crystal, case, theory, remark, result
N_O in amorphous In-Ga oxide (In:Ga = 1:1), "at the oxygen site whose three bonds to indium measured 2.05, 2.06 and 2.09 Å before defect formation", HSE06 (relaxed in HSE06), "a learned potential made the glass; not checked against measurements, and a related check on crystals missed; the RPA puts such levels lower in energy; one site in one model", (+/−) CTL below the CBM 0.40 eV
Cl_O defect in a-In-Ga-Zn-O with a cation ratio of In:Ga:Zn = 3:1:1, O site originally coordinated by Ga (1.83 Å) and two In (2.07 and 2.20 Å), HSE06 (relaxed in HSE06), a learned potential made the glass; not checked against measurements; one site in one model; includes a lasting rearrangement of the glass, (+/−) CTL below the CBM -0.89 eV
an O vacancy in amorphous InGaZnO4 of low density (5.53 g/cm³), mean over samples, r2SCAN meta-GGA, a learned potential made the glass; not checked against measurements; the RPA puts such levels lower in energy, energy separation EC − ET for the +2/0 transition between the lowest-energy sites of the two charge states -0.21 eV
N_O defect in a-In-Ga-Zn-O with a cation ratio of In:Ga:Zn = 1:2:1, "at an O site originally bonded to Ga at 1.84 Å, Zn at 1.88 Å, Ga at 1.88 Å", HSE06 (relaxed in HSE06), "a learned potential made the glass; not checked against measurements, and a related check on crystals missed; the RPA puts such levels lower in energy; one site in one model; may include the glass's own relaxation", (+/−) CTL below the CBM 0.54 eV
N_O defect in a-In-Ga-Zn-O with a cation ratio of In:Ga:Zn = 2:1:2, "fourfold O site in the pristine host, with Ga at 1.82 Å and In at 2.17, 2.27 and 2.31 Å", HSE06 (relaxed in HSE06), "a learned potential made the glass; not checked against measurements, and a related check on crystals missed; one site in one model", (0/−) CTL below the CBM 1.32 eV; (0/−) CTL above the VBM 1.04 eV
N_O defect in a-In-Ga-Zn-O with a cation ratio of In:Ga:Zn = 4:1:1, "O site, originally CN = 3 with r(O–Ga) = 1.85, 1.87 Å and r(O–In) = 2.13 Å", HSE06 hybrid DFT, "a learned potential made the glass; not checked against measurements, and a related check on crystals missed; a single hole may be bound too weakly; one site in one model", (+/0) CTL below the CBM 1.06 eV; (0/−) CTL below the CBM 0.27 eV; (+/0) CTL above the VBM 1.05 eV; (0/−) CTL above the VBM 1.84 eV
oxygen interstitial (O_i) in amorphous In-Ga oxide with In:Ga = 1:2, "site whose relaxed q = 0 state is a peroxy group, bonds in Å: first O to Ga 1.95 and In 2.25, second O to Ga 1.97 and In 2.30", DD-PBE0, "a learned potential made the glass; not checked against measurements, and a related check on crystals missed; one site in one model; includes a lasting rearrangement of the glass", (0/2−) CTL below the CBM 1.64 eV; (0/2−) CTL above the VBM 2.15 eV
N_O in amorphous Ga-Zn oxide (Ga:Zn = 5:1), "at the oxygen site whose three bonds to gallium measured 1.82, 1.84 and 1.95 Å before defect formation", HISS, "a learned potential made the glass; not checked against measurements, and a related check on crystals missed; a single hole may be bound too weakly; one site in one model; may include the glass's own relaxation; includes a lasting rearrangement of the glass", (+/0) CTL below the CBM 1.11 eV; (+/0) CTL above the VBM 3.19 eV
interstitial O in amorphous In-Zn oxide (In:Zn = 1:3), "at a site where it rests at charge 0 as a peroxide ion, with O bonded to Zn at 1.95 Å, In at 2.21 Å, and O bonded to Zn at 1.95 Å, Zn at 2.06 Å", r2SCAN meta-GGA, "a learned potential made the glass; not checked against measurements, and a related check on crystals missed; a single hole may be bound too weakly; one site in one model; includes a lasting rearrangement of the glass", (0/−) CTL below the CBM -0.26 eV; (−/2−) CTL below the CBM 0.54 eV; (0/−) CTL above the VBM 1.21 eV; (−/2−) CTL above the VBM 0.41 eV
oxygen interstitial (O_i) in amorphous In-Zn oxide with In:Zn = 2:1, "peroxide dumbbell when relaxed at charge 0, O–In 2.07/2.37 Å at one end, O–Zn 2.02 Å and O–In 2.26/2.28 Å at the other", DD-PBE0, "a learned potential made the glass; not checked against measurements, and a related check on crystals missed; a single hole may be bound too weakly; one site in one model; includes a lasting rearrangement of the glass", (0/−) CTL below the CBM 0.67 eV; (−/2−) CTL below the CBM 1.52 eV; (0/−) CTL above the VBM 1.85 eV; (−/2−) CTL above the VBM 1.00 eV
"O_i defect in amorphous In-Ga-Zn oxide, cation ratio In:Ga:Zn = 1:1:4", "at a site where it rests at charge 0 as a peroxide ion, with O bonded to Zn at 2.03 Å, Zn at 2.10 Å, Zn at 2.11 Å, and O bonded to Zn at 1.96 Å, In at 2.26 Å", DD-PBE0, "a learned potential made the glass; not checked against measurements, and a related check on crystals missed; a single hole may be bound too weakly; one site in one model", (0/−) CTL below the CBM 0.69 eV; (−/2−) CTL below the CBM 1.53 eV; (0/−) CTL above the VBM 2.60 eV; (−/2−) CTL above the VBM 1.75 eV
"O_i defect in amorphous In-Ga-Zn oxide, cation ratio In:Ga:Zn = 1:3:2", "site with a peroxide configuration at q = 0, O–Ga = 1.87 Å and O–Zn = 2.06, 2.44 Å on one O, O–Zn = 1.94, 1.99 Å on the other", HSE06 hybrid DFT, "a learned potential made the glass; not checked against measurements, and a related check on crystals missed; a single hole may be bound too weakly; one site in one model", (0/−) CTL below the CBM 0.42 eV; (−/2−) CTL below the CBM 1.75 eV; (0/−) CTL above the VBM 2.42 eV; (−/2−) CTL above the VBM 1.09 eV